Calculated properties

* unsupported 6-cation-layer ZrO₂ (1̄11) slab cleaved from the monoclinic P21/c phase, bare, doped with 1 Y for Zr and 1 interstitial H per 44 Å² cell, dopants in the second cation layer: PBEsol on r2SCAN+rVV10 geometries (remark: not checked against measurements) E_sol relative to bixbyite Y₂O₃ and H₂O (taken up) and monoclinic ZrO₂ (given off) 0.033 eV per Y, change in the vacuum level difference across the slab relative to the undoped slab (surface closer to the dopants minus surface farther away) 0.08 eV
* 6-cation-layer free-standing (101̄0) slab of hexagonal wurtzite AlN (P63mc), 3×2 cell, bare, doped with 1 Y for Al per 92 Å² cell, dopants in the outermost cation layer: r2SCAN on r2SCAN+rVV10 geometries (remark: not checked against measurements) solution energy (taking up rock-salt YN and giving off wurtzite AlN) -0.206 eV per Y, change in the vacuum level difference across the slab relative to the undoped slab (surface closer to the dopants minus surface farther away) -0.88 eV
* free-standing Hf₀.₅Zr₀.₅O₂ slab (parent phase: polar orthorhombic Pca21, orientation: (111), cation layers: 6), polar axis c, Hf and Zr in alternate planes, with 1 × (OH⁻ added on the positive face and H⁺ added on the negative face), doped with 2 Y for Hf and 1 O vacancy per 45 Å² cell, dopants in the middle layers: one-shot HSE06 on r2SCAN+rVV10 orbitals and geometries (remark: not checked against measurements; the doped film is only metastable) doping reaction energy (reactant: bixbyite Y₂O₃, by-product: monoclinic HfO₂) 0.298 eV per Y
* a free-standing (001) film of 6 cation layers cut from monoclinic (P21/c) HfO2, 2×1 cell, bare, doped with 1 Y for Hf and 1 interstitial H per 53 Å² cell, dopants in the second cation layer: one-shot HSE06 on r2SCAN+rVV10 orbitals and geometries (remark: not checked against measurements; includes a move of the H to the surface) E_sol relative to bixbyite Y₂O₃ and H₂O (taken up) and monoclinic HfO₂ (given off) -0.758 eV per Y